PBEsol+U gives wurtzite ZnSe a calculated smallest direct gap of 1.387 eV. In experiments on ZnSe (P63mc), the band gap is 2.8 eV (wurtzite).
PBEsol predicts that Ba2CuNiGe6 (Amm2) (at 8 GPa) has a volume per atom of 18.4 Å³ per atom.
r2SCAN predicts that Cd4ZnSTe4 (R3m) (-1.5% biaxial strain in the (11-20) plane, other dimensions held) has an energy difference ΔE with respect to the unstrained lattice of 4.752 meV/atom and an average in-plane normal stress (+ tensile, − compressive) of -1.645 GPa.
TM gives NaLaVO<sub>4</sub> (P4/nmm, no. 129) (remark: not the ground state) a largest on-site spin moment of 0.923 μB.
HISS predicts that TlHBr (Immm, no. 71) has a calculated smallest direct gap of 3.614 eV.
M06 gives YScN2 (P3m1) a calculated bandgap of 1.63 eV.
r2SCAN+rVV10 predicts that TiWS2Te2 (P-6m2) (-1% uniaxial strain along [11-20]) (remark: without LO-TO splitting) has a highest Γ-point phonon frequency of 371 1/cm.
rVV10 gives HgGaSTe (P-3m1, no. 164) (remark: without LO-TO splitting) a highest Γ-point phonon frequency of 330 1/cm.
LDA gives ordered AlP<sub>0.5</sub>As<sub>0.25</sub>Sb<sub>0.25</sub> (Amm2, no. 38) (ε<sub>biax</sub> = -0.75% in the (001) plane) a calculated bandgap of 0.28 eV.
PBEsol predicts that Mg<sub>2</sub>MoO<sub>5</sub> (Cmcm, no. 63) has a m<sub>h</sub>* (harmonic average over directions) of 1.739 m0.
HSE06 predicts that ordered LaAgZn<sub>0.5</sub>Hg<sub>0.5</sub>Ga<sub>2</sub> (C222, no. 21) has an electronic density of states near the Fermi level (within about 0.2 eV) of 0.301 states/eV per atom.
HSE06 predicts that ZrGe<sub>2</sub> (Fddd, no. 70) has a formation enthalpy of -0.59 eV/atom.
r2SCAN predicts that RbMg<sub>4</sub>P<sub>2</sub>Bi (R-3m, no. 166) (remark: without LO-TO splitting) has a highest Γ-point phonon frequency of 391 1/cm.
r2SCAN predicts that Fe<sub>2</sub>Pt (Fd-3m, no. 227) has an electronic density of states near the Fermi level (within about 0.2 eV) of 0.451 states/eV per atom, a degree of spin polarisation around E<sub>F</sub> of -50.92 % and a largest on-site spin moment of 2.912 μB.
vdW-DF2 gives MoAl (Fd-3m, no. 227) (remark: without LO-TO splitting) a highest Γ-point phonon frequency of 320 1/cm.
AM05 gives CsAgHgSe<sub>2</sub> (I-4m2, no. 119) a volume per atom of 28.3 Å³ per atom.